DFT results

| Crystal | Symmetry | Case | Theory | Remark | Result |
|---|---|---|---|---|---|
| monoclinic TiCdCs2Se4 | C2/c, no. 15 | - | r2SCAN with independent particles and HSE06's gap, where absorption reaches 1 per μm | 0.30 eV above the gap | photon energy at which the absorption coefficient reaches 1 μm⁻¹ 2.63 eV |
| orthorhombic GaNaK2P2 | Ibam, no. 72 | gap: HSE06, wavelength: 589, thickness: 500 | r2SCAN with independent particles and HSE06's gap, where absorption reaches 1 per μm | - | photon energy at which the absorption coefficient reaches 1 μm⁻¹ 2.42 eV |
| rhombohedral HfBa2SbO6 | R3m, no. 160 | - | r2SCAN with independent particles and HSE06's gap, where absorption reaches 1 per μm | by direct transitions alone, 0.04 eV above the indirect gap | photon energy at which the absorption coefficient reaches 1 μm⁻¹ 3.34 eV |
| orthorhombic NbBa3Sb3O | Pnma, no. 62 | - | r2SCAN+rVV10 with independent particles and HSE06's gap, where absorption reaches 1 per μm | by direct transitions alone, 0.16 eV above the indirect gap | photon energy at which the absorption coefficient reaches 1 μm⁻¹ 1.34 eV |
| monoclinic tetraphosphorus nonaoxide | Pm, no. 6 | gap: own, wavelength: 589, thickness: 500 | r2SCAN with independent particles and r2SCAN's gap, where absorption reaches 1 per μm | by direct transitions alone, 0.40 eV above the indirect gap | photon energy at which the absorption coefficient reaches 1 μm⁻¹ 4.44 eV |
| monoclinic arsenic dioxide | C2/c, no. 15 | - | r2SCAN with independent particles and G0W0's gap, where absorption reaches 1 per μm | by direct transitions alone, 0.28 eV above the indirect gap | photon energy at which the absorption coefficient reaches 1 μm⁻¹ 4.36 eV |
| rhombohedral La2CaGeCl4 | R-3m, no. 166 | - | r2SCAN+rVV10 with independent particles and G0W0's gap, where absorption reaches 1 per μm | by direct transitions alone, 0.26 eV above the indirect gap | photon energy at which the absorption coefficient reaches 1 μm⁻¹ 1.44 eV |
| tetragonal CdRbAs | P4/nmm, no. 129 | - | r2SCAN+rVV10 with independent particles and r2SCAN+rVV10's gap, where absorption reaches 1 per μm | by direct transitions alone, 0.14 eV above the indirect gap | photon energy at which the absorption coefficient reaches 1 μm⁻¹ 0.73 eV |
| tetragonal VCs2OF5 | I4mm, no. 107 | gap: HSE06, wavelength: 247, thickness: 500 | r2SCAN with independent particles and HSE06's gap, where absorption reaches 1 per μm | - | photon energy at which the absorption coefficient reaches 1 μm⁻¹ 5.88 eV |
| cubic beryllium arsenide | Pn-3m, no. 224 | - | an independent-particle absorption spectrum (r2SCAN+rVV10, shifted to HSE06's gap) | - | photon energy at which the absorption coefficient reaches 1 μm⁻¹ 0.61 eV; independent-particle electronic dielectric constant 12.31; variation of the optical absorption onset with polarisation 0.00 eV; calculated absorption onset relative to the band gap 0.03 eV |
| hexagonal SrP | P-62m, no. 189 | - | r2SCAN+rVV10 with independent particles and HSE06's gap, where absorption reaches 1 per μm | by direct transitions alone, 0.75 eV above the indirect gap | photon energy at which the absorption coefficient reaches 1 μm⁻¹ 1.90 eV |
| monoclinic ordered Rb0.5K0.5Br3 | P2/m, no. 10 | - | r2SCAN with independent particles and HSE06's gap, where absorption reaches 1 per μm | by direct transitions alone, 0.26 eV above the indirect gap | photon energy at which the absorption coefficient reaches 1 μm⁻¹ 3.53 eV |
| hexagonal lithium arsenide | P63/mmc, no. 194 | - | r2SCAN with independent particles and r2SCAN's gap, where absorption reaches 1 per μm | by direct transitions alone, 1.43 eV above the indirect gap | photon energy at which the absorption coefficient reaches 1 μm⁻¹ 2.48 eV |
| orthorhombic TcMg2LiN4 | Pmn21, no. 31 | - | r2SCAN with independent particles and HSE06's gap, where absorption reaches 1 per μm | by direct transitions alone, 0.09 eV above the indirect gap | photon energy at which the absorption coefficient reaches 1 μm⁻¹ 3.26 eV |
| orthorhombic GaTeI | Pnnm, no. 58 | gap: own, wavelength: 589, thickness: 500 | r2SCAN+rVV10 with independent particles and r2SCAN+rVV10's gap, where absorption reaches 1 per μm | - | photon energy at which the absorption coefficient reaches 1 μm⁻¹ 2.03 eV |
| tetragonal MgRbAs | P4/nmm, no. 129 | - | r2SCAN+rVV10 with independent particles and r2SCAN+rVV10's gap, where absorption reaches 1 per μm | by direct transitions alone, 0.14 eV above the indirect gap | photon energy at which the absorption coefficient reaches 1 μm⁻¹ 1.79 eV |
| monoclinic In5Cu2Li3O10 | P2/m, no. 10 | - | r2SCAN with independent particles and HSE06's gap, where absorption reaches 1 per μm | by direct transitions alone, 2.28 eV above the indirect gap | photon energy at which the absorption coefficient reaches 1 μm⁻¹ 4.07 eV |
| monoclinic PtBrCl2 | C2/m, no. 12 | - | r2SCAN+rVV10 with independent particles and HSE06's gap, where absorption reaches 1 per μm | by direct transitions alone, 0.52 eV above the indirect gap | photon energy at which the absorption coefficient reaches 1 μm⁻¹ 1.70 eV |
| orthorhombic potassium trisulfide | Cmc21, no. 36 | - | r2SCAN+rVV10 with independent particles and HSE06's gap, where absorption reaches 1 per μm | by direct transitions alone, 0.16 eV above the indirect gap | photon energy at which the absorption coefficient reaches 1 μm⁻¹ 2.52 eV |
| 1T-tin diselenide | - | - | r2SCAN+rVV10 with independent particles and r2SCAN+rVV10's gap, where absorption reaches 1 per μm | by direct transitions alone, 0.57 eV above the indirect gap | photon energy at which the absorption coefficient reaches 1 μm⁻¹ 1.47 eV |
| monoclinic POBr9 | P21/m, no. 11 | - | an independent-particle absorption spectrum (r2SCAN+D4, shifted to HSE06's gap) | by direct transitions alone, 0.11 eV above the indirect gap | photon energy at which the absorption coefficient reaches 1 μm⁻¹ 2.86 eV |
| monoclinic CaGe2O5 | - | - | r2SCAN+rVV10 with independent particles and HSE06's gap, where absorption reaches 1 per μm | 0.42 eV above the gap | photon energy at which the absorption coefficient reaches 1 μm⁻¹ 5.15 eV |
| orthorhombic germanium monosulfide | Cmc21, no. 36 | - | r2SCAN+rVV10 with independent particles and HSE06's gap, where absorption reaches 1 per μm | - | photon energy at which the absorption coefficient reaches 1 μm⁻¹ 1.13 eV |
| rhombohedral cesium germanium bromide | R3m, no. 160 | - | r2SCAN+rVV10 with independent particles and r2SCAN+rVV10's gap, where absorption reaches 1 per μm | - | photon energy at which the absorption coefficient reaches 1 μm⁻¹ 1.34 eV |
| tetragonal germanium telluride | I4mm, no. 107 | - | r2SCAN with independent particles and optB86b-vdW's gap, where absorption reaches 1 per μm | by direct transitions alone, 0.19 eV above the indirect gap | photon energy at which the absorption coefficient reaches 1 μm⁻¹ 0.62 eV |
| orthorhombic Ag3LiTe4 | Pnma, no. 62 | - | r2SCAN+rVV10 with independent particles and HSE06's gap, where absorption reaches 1 per μm | by direct transitions alone, 0.07 eV above the indirect gap | photon energy at which the absorption coefficient reaches 1 μm⁻¹ 1.03 eV |
| rhombohedral MoCd2MgO6 | R3, no. 146 | - | r2SCAN with independent particles and HSE06's gap, where absorption reaches 1 per μm | by direct transitions alone, 0.24 eV above the indirect gap | photon energy at which the absorption coefficient reaches 1 μm⁻¹ 3.41 eV |
| Ac2CdO4 | I4/mmm | - | r2SCAN with independent particles and HSE06's gap, where absorption reaches 1 per μm | by direct transitions alone, 1.96 eV above the indirect gap | photon energy at which the absorption coefficient reaches 1 μm⁻¹ 3.14 eV |
| monoclinic Rb3BN2 | C2/c, no. 15 | - | an independent-particle absorption spectrum (r2SCAN+rVV10, shifted to HSE06's gap) | by direct transitions alone, 0.97 eV above the indirect gap | photon energy at which the absorption coefficient reaches 1 μm⁻¹ 3.58 eV |
| antifluorite magnesium germanide | Fm-3m, no. 225 | - | r2SCAN with independent particles and G0W0's gap, where absorption reaches 1 per μm | by direct transitions alone, 1.24 eV above the indirect gap | photon energy at which the absorption coefficient reaches 1 μm⁻¹ 2.00 eV |
| orthorhombic SnSr4Te5 | Imm2, no. 44 | gap: HSE06, wavelength: 589, thickness: 500 | r2SCAN with independent particles and HSE06's gap, where absorption reaches 1 per μm | - | photon energy at which the absorption coefficient reaches 1 μm⁻¹ 1.31 eV |
| monoclinic AuRbBrCl2 | C2/m, no. 12 | - | r2SCAN+rVV10 with independent particles and HSE06's gap, where absorption reaches 1 per μm | by direct transitions alone, 0.09 eV above the indirect gap | photon energy at which the absorption coefficient reaches 1 μm⁻¹ 1.22 eV |